Computed values

Q: What does unimolecular rate theory on r2SCAN-D4//PBE0-D3(BJ) give for gaseous AlH2I (10 Pa mixed with 100 Pa of N2) (remark: the same calculation in ωB97M-V missed its lab check on main-group rates; the program warned about an electronic state)?
A: The base-10 logarithm of the total one-step unimolecular dissociation rate in s⁻¹ at 100 °C is -26.8, the base-10 logarithm of the total one-step unimolecular dissociation rate in s⁻¹ at 200 °C is -18.7, the base-10 logarithm of the total one-step unimolecular dissociation rate in s⁻¹ at 300 °C is -13.5 and the base-10 logarithm of the total one-step unimolecular dissociation rate in s⁻¹ at 400 °C is -9.8.

Task: estimate the DFT-PBEsol result for YPd2In [Fm-3m] (r2SCAN structure) (remark: the lattice has imaginary phonons at 295 K in one or more functionals).
Answer: average Fermi velocity 7.08 ×10⁵ m/s

Task: estimate the PBE0-D3(BJ)//ωB97X-D3(BJ) result for the gas-phase dissociative electron attachment e⁻ + InMe(SiMe3) → In(SiMe3) + CH3⁻ (remark: not checked against measurements).
Answer: E_th (thermochemical, 0 K) 1.53 eV

Q: What does CCSD(T)//ωB97X-D3(BJ) give for gaseous PtI2 (name: platinum diiodide) (remark: not checked against measurements; the ion may have a lower form)?
A: The adiabatic ionization potential is 9.20 eV.

Task: estimate the rev-vdW-DF2 result for scission of a ring bond in cyclo[CCCH2CHCCCHCH2]*, yielding CCHCH2CCCH2CHC*, on Rh(211).
Answer: C–C distance at the transition state (breaking bond) 1.94 Å, imaginary frequency of the transition state (magnitude, rigid slab) 555 cm^-1, q_Bader(ads) at the TS -0.78 e and ΔE_ZPE‡ for the forward reaction -0.06 eV

Task: estimate the scalar-relativistic PBE0 result for an isolated pair of neutral Sb and Pt atoms (lowest electronic state found, spin-unrestricted) (remark: unlike r2SCAN's).
Answer: net unpaired electron count at an internuclear distance of 0.6 Å 3 and net unpaired electron count at an internuclear distance of 1.2 Å 1

Q: What does DFT-HSE06 give for Si replacing Ga in zinc-blende GaSb (remark: this method missed its lab check)?
A: The q_max (stable charge states) is 1 e and the lowest charge state that is stable is 0.00 e.

Q: What does G₀W₀@r2SCAN + r2SCAN relaxation energies give for C on Al's site in ScAl7N8 [Cm] (an ordered alloy, on the 2a site with 4 N neighbours at a mean 1.91 Å) (remark: a charge may not be stable; an unsure finite-size correction; the host's gap may be too narrow; not converged with the cell's size; not checked against measurements)?
A: The (2−/3−) triple acceptor level above the valence band is 5.58 eV.